Computed values

When a sheet of PdPtTe4O10 (P-1) (2 layers) is calculated with rVV10, the cleaving energy is 0.9 J m-2.
We ran MACE-MPA-0+D3(BJ) (machine-learned potential) on a sheet of Li4OI2 (I4/mmm) (1 layer) and found that its cleaving energy is 0.5 J m-2.
We ran PBE+D3(BJ) on a sheet of rhombohedral WSSe (#160) (3-layer-thick film) and found that its cleaving energy is 0.7 J m-2.
When a sheet of monoclinic hafnium tin selenide (HfSnSe4) (#12) (1 ML) is calculated with PBE+D3(BJ), the cleaving energy is 0.4 J m-2.
We ran PET-OMat-S+D3(BJ) (machine-learned potential) on a sheet of rhombohedral ordered In0.5Ga0.5S (#160) (2-layer-thick film) and found that its cleaving energy is 0.3 J m-2.
When a sheet of BiSbSeTe2 (R3m) (3 layers) is calculated with PBE+D3(BJ), the cleaving energy is 0.5 J m-2.
We ran optB88-vdW on a sheet of orthorhombic arsenic (1 ML) and found that its cleaving energy is 0.5 J m-2.
We ran PBE+D3(BJ) on a sheet of TiS2 (P-3m1) (2 layers) and found that its cleaving energy is 0.6 J m-2.